Calculated properties

Ta3Ru2In3 (#189) by r2SCAN meta-GGA -> crystal density 12.47 g/cm³, average nearest-neighbor distance 2.779 Å, a-axis lattice constant 7.415 Å, unit cell dimension c 3.048 Å, avg. NN distance at the Ta site (12 neighbors) 2.933 Å
TlLiCa3O4 (#8) by r2SCAN meta-GGA -> crystal density 4.428 g/cm³, average nearest-neighbor distance 2.165 Å, a-axis lattice constant 12.32 Å, lattice parameter b 3.821 Å, unit cell dimension c 8.752 Å, conventional unit-cell parameter β 133.9 °